First-principles data

formula & space group & system & theory & result \\
\hline
trigonal TiV₃Mo₂C₃ & P3m1, trigonal & - & MACE-MPA-0 (machine-learned potential) & enthalpy of formation -0.41 eV atom⁻¹ \\
orthorhombic In₃SbP₂As₂ & Amm2, orthorhombic & - & DFT (PBEsol) & theoretical Eg 0.00 eV \\
tetragonal AuAg₄ & I4/m, tetragonal & - & mBEEF & near-Fermi-level density of states (DOS, window half-width ≈ 0.2 eV) 0.256 states/eV per atom \\
rhombohedral La₂Rh₃Au & R-3m, rhombohedral & on the lattice of La2Rh3Ni & HISS+SOC & theoretical Eg 0.00 eV \\
trigonal InGaAlN₃ & P3m1, trigonal & -3% biaxial strain in the (11-20) plane & PET-OMat-S (machine-learned potential) & elastic strain energy 24.84 meV/atom; average in-plane stress (tensile positive) -10.46 GPa \\
cubic mercury sulfide & Fm-3m, cubic & on the lattice of PbS & LAK & near-Fermi-level density of states (DOS, window half-width ≈ 0.2 eV) 0.664 states/eV per atom; average Fermi velocity 3.382 10⁵ m/s \\
Ge3Si & R3m & -1% biaxial strain in the (0001) plane & HSE06 hybrid DFT & theoretical lowest direct band-gap energy E_dir 1.277 eV; elastic strain energy 3.032 meV/atom; average in-plane stress (tensile positive) -2.172 GPa \\
tetragonal magnesium germanium nitride & I-42d, tetragonal & - & v2-sregTM & reciprocal of the direction-averaged inverse hole effective mass 0.575 m_e \\
triclinic WMo₂ & P-1, triclinic & -1.5% biaxial strain in the (010) plane & r2SCAN meta-GGA & a-axis lattice constant 2.699 angstrom; unit-cell edge length b 5.291 angstrom; cell length c 6.767 angstrom; density 13.44 g/cm³; average nearest-neighbour interatomic distance 2.697 angstrom; smallest first-neighbour distance of molybdenum 2.696 angstrom \\
tetragonal Pd₇Zn & I4/mmm, tetragonal & - & PET-OMAD-S (machine-learned potential) & lowest optical-branch frequency at the BZ center (negative for an imaginary mode) 98.62 1/cm \\
trigonal Ga₅AlP₅As & P3m1, trigonal & - & HSE06 hybrid DFT & average volume per atom 20.8 Å3/atom \\
tetragonal ordered In₀.₅Al₀.₅Sn & P4/mmm, tetragonal & - & optB88-vdW & average volume per atom 25.7 Å3/atom \\